Calculated properties

r²SCAN on rescaled PBEsol geometries run on CoAl (Pm-3m, #221), unsupported (110) film with a thickness of 2.4 nm, made, 12 atomic layers, 300 K, current along [1-10] (remark: not checked against measurements) finished: G_ball/W = 10.3 G₀/nm, specific ballistic conductance Gb/A = 0.332 ×10¹⁵ S/m², ballistic conductance per unit area normalised by its bulk value = 0.876, conductivity relative to bulk at the same constant relaxation time = 0.695
ωB97M-V//ωB97X-D3(BJ) run on gas-phase reaction of Ni(CO)3 with CH3CH2I giving the oxidative-addition product Ni(C2H5)I(CO)3 finished: Eckart tunneling correction factor for the highest transition state at 100 °C = 1.1, Eckart tunneling correction factor for the highest transition state at 200 °C = 1.1, Eckart tunneling correction factor for the highest transition state at 300 °C = 1, Eckart tunneling correction factor for the highest transition state at 400 °C = 1
optB88-vdW//rev-vdW-DF2 run on reaction Ru(dmbd)* + O* → Ru* + CH3C(CH2)C(CH2)(CH3)O* on Ru(10-11), dmbd: 2,3-dimethylbutadiene (remark: this method puts whole depositions too far uphill) finished: surface reaction energy ΔE, each adsorbate in its own cell = 0.98 eV
RPBE on rescaled r²SCAN geometries run on Re (P63/mmc, #194), hydrogen interstitial migration (remark: the same calculation in r2SCAN missed its lab check on activation energies) finished: Em (3D diffusion, without ZPE) = 0.69 eV, 3D diffusion barrier with r2SCAN zero-point correction = 0.76 eV
ωB97X-D3(BJ) run on intermediate complex on the reactant side of the transition state for the gas-phase insertion AlH(CH3)2 + SiF2 → AlH(SiF2CH3)(CH3), singlet finished: entropy difference ΔS vs. free reactants (298 K, 1 bar) = -166.1 J/(mol K), aluminum–fluorine interatomic distance for the additional bond joining the reactants = 1.85 Å, Mayer bond order of the extra aluminum–fluorine bond connecting the two reactant fragments = 0.53, hydrogen–silicon interatomic distance for the additional bond joining the reactants = 1.73 Å, Mayer bond order of the extra hydrogen–silicon bond connecting the two reactant fragments = 0.52, Hirshfeld fragment charge (first reactant) = 0.08 e
RPBE//rev-vdW-DF2 run on reaction (Cp)* → CHCHCHCHCH* on Al/Rh-terminated RhAl(110) finished: reaction barrier measured from the adsorbed reactant = 1.75 eV
PBEsol ΔSCF on r²SCAN+rVV10 geometries run on α-cristobalite SiO2(101) with 4.9 single silanols per nm², O atom (in C2F3O2; bonded to C, and to Si of the surface) of the adsorbed product of the step OH* + CF3COOH → O2CCF3* + H2O, coverage 0.61 per nm² (remark: its lab check passed, but had no case like this; the product may have lower forms) finished: binding energy Eb of the oxygen 1s level with respect to the vacuum level of the surface without adsorbates (calibrated to one measured line) = 539.51 eV, XPS chemical shift of O 1s from the substrate component = 1.57 eV
HISS run on Mg_In near the a-Al2O3/bixbyite In2O3(001) interface, 3.8 Å into the bixbyite In2O3 from interface 1 (remark: one site in one model; the same calculation in HSE06 missed its lab check) finished: (+1/-1) charge-transition level measured from the valence-band top of bixbyite In2O3 = 1.48 eV
PBEsol run on Zr at the coincidence interface of Cu(111) with β-Si3N4(0001), one solute atom per 0.50 nm², matched at 9:1 surface cells, rotated by 0°, Si3N4 strained by -0.3% and -0.3% (remark: not checked against measurements; an idealized interface, with no sites tried inside the Si3N4) finished: segregation energy at the preferred site with respect to the substitutional position in bulk Cu (negative = exothermic) = -1.26 eV
rev-vdW-DF2 run on the reaction Al(N(CH3)2)3* → Al(N(CH3)2)2* + N(CH3)2* on Al-terminated θ-CuAl2(001) finished: aluminum-nitrogen distance in the activated complex (bond being broken) = 3.19 Å, magnitude of the imaginary frequency at the transition state in the rigid-slab approximation = 77 cm⁻¹, net Bader charge of the adsorbate at the transition state = -1.35 e, ZPE correction to the forward barrier = -0.05 eV
scalar-relativistic r²SCAN run on an isolated pair of neutral N and Ga atoms, lowest electronic state found, classical scattering by the repulsive part of the potential, N striking Ga at rest, by laboratory energy (remark: not checked against measurements) finished: nuclear stopping cross-section Sn(E) at E = 120 eV = 73.3 eV Å², nuclear stopping cross-section Sn(E) at E = 360 eV = 123 eV Å², nuclear stopping cross-section Sn(E) at E = 1201 eV = 197 eV Å², nuclear stopping cross-section Sn(E) at E = 3603 eV = 259 eV Å²
r²SCAN ΔSCF on r²SCAN+rVV10 geometries run on H:Si0.5Ge0.5(100)-(2×1) with both atoms of every dimer singly H-terminated, C atom (in C2H5Zn; bonded to 3 H and C) of reacted ZnEt2 (split into C2H5Zn (on Ge) and C2H5 (on Si)), coverage 0.82 per nm² (remark: not checked against measurements; one random arrangement of the alloy; other products may be lower) finished: core-level C 1s binding-energy shift (relative to C bonded to 3 H and C in gaseous ZnEt2) = -0.64 eV, initial-state part of the C 1s shift (relative to C bonded to 3 H and C in gaseous ZnEt2) = 0.49 eV, final-state (screening) part of the C 1s shift (relative to C bonded to 3 H and C in gaseous ZnEt2) = -1.13 eV
r²SCAN on r²SCAN+rVV10 geometries run on amorphous HfO2 surface at a coverage of 6.7 F atoms per nm², O atom (in C2H3O2; bonded to C, and to Hf of the surface; one of 2 alike) of reacted acetic acid (split into C2H3O2 (on Hf) and H (on O)), coverage 0.84 per nm² (remark: one small patch, and a learned potential made the glass; the surface is metastable, as it has a lower form; other products may be lower) finished: Q_Bader of O (ground state) = -1.26 e, Q_Bader of O (final state, incl. core-hole charge) = -0.73 e, increase in the adsorbate's Bader electron population with the core hole (an overestimate of the charge transfer) = 0.19, range (max − min) of O 1s shifts over like atoms in the initial-state approximation = 0.06 eV
r²SCAN run on a-InGaZnO4, In atom (bonded to 6 O; 3.16 Å from the defect) at interstitial H (charge +1; as a hydroxyl; nearest metals In at 2.5 Å, Ga at 2.5 Å, Zn at 2.5 Å, In at 2.5 Å and In at 3.0 Å) (remark: not checked against measurements; a learned potential made the glass; without the cell's charged background, about 0.2 eV higher per unit of positive charge; with the core hole its sign may differ) finished: In 1s BE shift (initial state only) vs. mean In BE of the defect-free film = -0.26 eV, initial-state In 1s core-level binding energy shift relative to the same atom in the defect-free structure = 0.10 eV
ωB97M-V//r²SCAN+rVV10 run on MgF2 (110), ligand transfer F* + BCl3 → Cl* + BFCl2, which hands Cl to a top Mg atom (originally bonded to 5 F), 1.58 nm² cell (remark: r2SCAN+rVV10 missed its lab check on barriers; a higher saddle may lie on the way; no saddle was found; the ligand ends on another atom) finished: highest overall barrier between any state and a later state, with the desorption step counted = 0.55 eV
rev-vdW-DF2 run on 3-layer WS2 slab with the stacking sequence AbA BcB AbA, sites lettered from the bottom, anions in capitals, doped by two symmetric gates, carriers at 300 K, atoms held fixed (remark: not checked against measurements) finished: proportion of carriers residing in layer 1 from the bottom for a total sheet hole density of 3×10¹³ cm⁻² = 0.23, proportion of carriers residing in layer 2 from the bottom for a total sheet hole density of 3×10¹³ cm⁻² = 0.54, proportion of carriers residing in layer 3 from the bottom for a total sheet hole density of 3×10¹³ cm⁻² = 0.23, proportion of carriers residing in layer 1 from the bottom for a total sheet hole density of 1×10¹³ cm⁻² = 0.21, proportion of carriers residing in layer 2 from the bottom for a total sheet hole density of 1×10¹³ cm⁻² = 0.59, proportion of carriers residing in layer 3 from the bottom for a total sheet hole density of 1×10¹³ cm⁻² = 0.21